Computed values

* alpha-P3N5 in C2/c, No. 15, (100) face, terminated by PN2 over PN, PN2 and N, from the bulk band edges: HSE06 hybrid DFT ionization potential 7.4 eV
* Ge1 Pd2 Sr2 in Fdd2, No. 43, (010) face, terminated by half a layer of Ge over Sr: r2SCAN meta-GGA work function φ 2.7 eV